Simulation summary

silicon carbide (SiC) [P6_3mc, no. 186], (5,1) 2SSF on (0001), 6H polytype, Zhdanov symbol read in the direction of the Si-terminated face by r2SCAN → expansion normal to the fault 0.002 Å, step in an electron's potential energy across the fault (going towards the cation face) -0.005 eV
surface-hydroxylated m-HfO2(-111) (2.3 OH_t and 2.3 OH_br per nm²), N atom (in C8H20HfN2; bonded to 2 C and Hf, and to Hf of the surface) of the adsorbed product of the step O-H* + O-Hf(NEt2)3* → (O)2Hf(NEt2)2* + HNEt2 (earlier: Hf(NEt2)4 binds at O-H and loses NEt2 as HNEt2), surface concentration Γ = 0.76 nm⁻² by r2SCAN+rVV10 (remark: the product may have lower forms) → shortest bond length N-C 1.47 Å, longest bond length N-C 1.49 Å, bond length N-Hf 2.26 Å, bond length N-Hf (to the surface) 2.33 Å, height above the adsorbate-free surface's top heavy atom 0.7 Å
a-InGaZnO4 model prepared by cooling at 3 K/ps, O atom (bonded to 1 In, 1 Ga and 2 Zn; 3.06 Å from the defect) at interstitial H (charge -1; as H on metal; nearest metals Zn at 1.8 Å, In at 2.0 Å, In at 2.4 Å, Ga at 2.7 Å and Ga at 2.7 Å) by LAK on r2SCAN geometries (remark: such values missed their lab check; a learned potential made the glass; usually not the lowest form at this charge) → quadrupole coupling C_Q of ¹⁷O -2.38 MHz
clean MgO(100) surface, surface Mg atom (bonded to 5 O, and to O of the adsorbate; 0.1 Å above the adsorbate-free surface's top heavy atom) beside intact adsorbed EtOH, surface concentration Γ = 0.71 nm⁻² by r2SCAN ΔSCF on r2SCAN+rVV10 geometries → core-level Mg 2p3/2 binding-energy shift (relative to the substrate's own line) 0.55 eV, initial-state part of the Mg 2p3/2 shift (relative to the substrate's own line) 0.33 eV, final-state (screening) part of the Mg 2p3/2 shift (relative to the substrate's own line) 0.22 eV
CH2C(CH2)N* → CH2CN* + CH2* on Ni/Si-terminated NiSi(111) by optB88-vdW//rev-vdW-DF2 (remark: the same calculation in rev-vdW-DF2 missed its lab check; the surface itself rearranges) → activation barrier from the adsorbed reactant 2.02 eV
the gas-phase dissociation C2F5Cl → CF3CFCl + F, parent molecule: chloropentafluoroethane by B2GP-PLYP-D3(BJ)//ωB97X-D3(BJ) (remark: not checked against measurements) → bond dissociation energy at 0 K 4.85 eV
the reaction Si2* → 2 Si* on Si-terminated TaSi2(10-12) by harmonic transition-state theory on r2SCAN+rVV10//rev-vdW-DF2 (remark: the same calculation in rev-vdW-DF2 missed its lab check on barriers; the saddle has no imaginary mode on a rigid slab; the surface itself rearranges) → log10 of the backward rate constant in s⁻¹ (300 °C, per site at unit coverages) 8.8
single substitutional P impurity in the surface plane of Mo(100) by r2SCAN+rVV10 on rescaled rev-vdW-DF2 geometries (remark: the same calculation in rev-vdW-DF2 missed its lab check on pure metals; metastable, as the impurity lies lower away from the site) → substitution energy (P taken from gaseous PH3 minus 3/2 H2, Mo returned to solid Mo) -2.42 eV, segregation energy (from the like site 4.6 Å deep, negative if this site is favored) -2.75 eV
aqueous equilibrium [Al(C2O4)2(H2O)2]⁻ + C2O4²⁻ ⇌ [Al(C2O4)3]³⁻ + 2 H2O, ligand, in any protonation state: oxalate by r2SCAN-D4/SMD//B3LYP-D4 with 12 explicit outer waters (remark: the same calculation in ωB97M-V/SMD missed its lab check; the method's mean absolute error on like measurements is 1.9 log units) → log10 of the binding constant at 25 °C 1.5
the aqueous cleavage of the In-N bond of In(OH)2(H2O)-NHIn(OH)2(H2O) (a cluster model of InN) by F⁻, 3 further explicit waters, etchant at 1 mol/L, a path on which the metal first binds the new group by ωB97M-V/SMD//B3LYP-D4 (remark: this method missed its lab check; includes the metal's uptake of water; the metal may hold too few waters; forms with a further bridge, which can be much lower, were left out) → electronic energy of the reactant complex relative to the separated reactants -96.6 kJ/mol, electronic energy of the first transition state relative to the separated reactants (In-F forms) -80.3 kJ/mol, electronic energy of the intermediate relative to the separated reactants (with the bond whole and a new group other than water on the metal) -117.2 kJ/mol, electronic energy of the second transition state relative to the separated reactants (In-N breaks) -45.0 kJ/mol, electronic energy of the product complex relative to the separated reactants -87.4 kJ/mol
the reaction CH3C(O)CC(CH3)O* + O* → CH3C(O)CC(CH2)O* + OH* on Ir(211) by RPBE//rev-vdW-DF2 (remark: not checked against measurements) → reaction energy (each species adsorbed separately) 0.89 eV
one rhenium atom on free-standing monolayer 1H-MoS2 with a vacancy of one molybdenum and all its six sulfur neighbours, at the saddle point for penetration through the sheet by r2SCAN+rVV10 → distance from the sheet's mid-plane 0.16 Å, Bader charge of Re -0.04 e, Hirshfeld moment of Re 0.64 μB, net spin moment 1 μB, shortest Re-S distance 2.24 Å, shortest Re-Mo distance 2.52 Å
CH3CH2CH2C* on Al/Rh-terminated RhAl(110) by r2SCAN+rVV10//rev-vdW-DF2 (remark: the same calculation in rev-vdW-DF2 missed its lab check) → formation energy (against CH4(g) and H2(g)) 3.64 eV
AlN(10-10) with one OH on each top Al and one H on each top N, with adsorbed HCl, coverage 1.08 per nm², reacted: split into Cl (unbound) and H (on O), 1 Cl-H bond opened by r2SCAN+rVV10 (remark: not checked against measurements; the surface is metastable, as it has a lower form) → reactive adsorption energy from the gas (negative if exothermic) -0.81 eV
gas-phase dissociation IrCp(PF3)⁺ → Ir(PF3) + Cp⁺ by ωB97M-V//ωB97X-D3(BJ) (remark: not checked against measurements) → dissociation energy at 0 K 4.69 eV
P on S's site in free-standing monolayer PdS2 (pentagonal) by HSE06 (remark: such sites, shapes and spins missed their lab check) → net spin moment (charge -1) 0.0 μB, distance from the P atom to its nearest neighbour, S (charge -1) 2.15 Å, Bader charge of the P atom (charge -1) 0.31 e
layered hexagonal (held flat) GaN with Be on 2.08% of the cation sites and O on 2.08% of the anion sites, stress-free, one quasi-random Ga47BeN47O cell by r2SCAN (remark: not checked against measurements) → energy relative to the wurtzite phase 482.1 meV per formula unit
h-BN-like Al0.67Sc0.33N with 33.3% Ga substitution on the cation sublattice, layers constrained to be planar, cell and ions relaxed to zero stress, single Sc16Al16Ga16N48 SQS cell by LDA (remark: the same calculation in HSE06 missed its lab check) → calculated band gap (counting any defect levels) 1.69 eV
silicon (Si), substitutional Au, charge 0, spin 1/2, about C1 symmetry, nucleus: Si with 3 Si at 2.33 to 2.36 Å and 1 Au at 2.44 Å, with the most spin by HSE06 (remark: not the lowest state that a search found; the ground state is unsure; the isotropic part lacks core polarization) → principal ²⁹Si hyperfine value (smallest in size) -72.2 MHz, principal ²⁹Si hyperfine value (middle in size) -73.0 MHz, principal ²⁹Si hyperfine value (largest in size) -153 MHz
germanium (Ge), Cr at an interstitial site, best-case growth conditions for incorporation, μ_Cr = -0.02 eV with the elemental standard state as zero by r2SCAN with HSE06 band edges (remark: an unsure finite-size correction; a lower state may be missing; not checked against measurements) → formation energy with Fermi level at valence band top (charge +1) 1.78 eV, formation energy with Fermi level in mid gap 2.16 eV
abstraction SiH4(g) + H(g) → SiH3(g) + H2(g) by r2SCAN-D4//ωB97X-D3(BJ) (remark: the same calculation in ωB97M-V missed its lab check on activation energies) → activation enthalpy at 298 K (from separated reactants, doublet path) -11.5 kJ/mol
gaseous Sb(CF3)3, name: tris(trifluoromethyl)antimony by ωB97M-V//ωB97X-D3(BJ) (remark: not checked against measurements) → vertical ionization energy 10.78 eV, adiabatic ionization energy 10.08 eV, vertical electron affinity 0.30 eV, adiabatic electron affinity 1.38 eV, anion vertical detachment energy 3.12 eV
P21/c polymorph of ZrO2 with an overall cation-site La occupancy of 6.25%, a compensating O-site vacancy fraction of 1.56% and the dopants ordered to fill contiguous cation planes one at a time, perpendicular to the polar polymorph's c axis, supercell of Zr30La2O63, σij = 0 for all components by HSE06 (remark: not checked against measurements) → mean optical permittivity 4.46
electron-impact dissociative attachment of PtBr(CO)2 gas forming Pt(CO)2 and Br⁻ by ωB97M-V//ωB97X-D3(BJ) (remark: not checked against measurements) → thermochemical threshold energy at 0 K -1.62 eV